DFT results

gaseous TiCl3(NHtBu)⁺, doublet, cation of: (tert-butylamido)trichlorotitanium by ωB97X-D3(BJ) (remark: the ion is at best metastable) → vibrational zero-point energy 3.876 eV
gaseous AlMe2(tBu)⁻, doublet, anion of: (tert-butyl)dimethylaluminium by ωB97X-D3(BJ) (remark: the ion is at best metastable) → vibrational zero-point energy 5.181 eV
gaseous Zn(OH)(Me-amd)⁻, doublet, anion of: (N,N'-dimethylacetamidinato)(hydroxo)zinc by ωB97X-D3(BJ) (remark: the ion is at best metastable) → vibrational zero-point energy 3.871 eV
gaseous TiF3(NH2), name: amidotrifluorotitanium by ωB97X-D3(BJ) → vibrational zero-point energy 0.863 eV, harmonic frequency of the softest vibrational mode 72 cm⁻¹, highest harmonic frequency ω_max 3673 cm⁻¹
gaseous Ta(OMe)4⁺, singlet, cation of: tetramethoxotantalum by ωB97X-D3(BJ) → vibrational zero-point energy 4.593 eV
gaseous OF, name: oxygen monofluoride by ωB97X-D3(BJ) → vibrational zero-point energy 0.073 eV, ω_harm 1176 cm⁻¹
gaseous OsH4, name: osmium tetrahydride by ωB97X-D3(BJ) → vibrational zero-point energy 0.828 eV, harmonic frequency of the softest vibrational mode 802 cm⁻¹, highest harmonic frequency ω_max 2325 cm⁻¹
gaseous PH2(OtBu)⁺, doublet, cation of: (tert-butoxy)phosphine by ωB97X-D3(BJ) → vibrational zero-point energy 3.941 eV